Computed values

r²SCAN gives Cr2PtPdNi2 (P4/mmm) (remark: not the ground state; doubtful) an elastic constant C$_{33}$ of 318.4 GPa, an elastic constant C$_{44}$ of 135.9 GPa, a Poisson's ratio (Hill) of 0.318, a longitudinal wave speed c$_L$ in a polycrystal of 5.731 km s⁻¹, a speed of sound (shear waves, polycrystal) of 2.959 km s⁻¹ and a θ$_D$ from the mean sound velocity of 427.0 K.
r²SCAN gives RbCaSbI6 (P312) an elastic constant C$_{33}$ of 8.08 GPa, an elastic constant C$_{44}$ of 4.56 GPa, a Poisson's ratio (Hill) of 0.325, a longitudinal wave speed c$_L$ in a polycrystal of 1.954 km s⁻¹, a speed of sound (shear waves, polycrystal) of 0.995 km s⁻¹ and a θ$_D$ from the mean sound velocity of 90.93 K.